Computed values

orthorhombic CsCuS (Pnma, orthorhombic) / r2SCAN+rVV10 / net moment 0.00 μB/atom
trigonal Zr$_2$Bi$_2$N (P$\bar{3}$m1, trigonal) / r²SCAN / shear modulus 21 GPa / Young's modulus 54 GPa
triclinic Bi$_8$Ge$_3$O$_{18}$ (P1, triclinic) / r²SCAN / density 8.27 g/cm³ / energy above competing phases 25 meV/atom / cohesive energy 4.27 eV/atom
hexagonal ScNb$_3$S$_6$ (P6$_3$22, hexagonal) / r²SCAN / net moment 0.00 μB/atom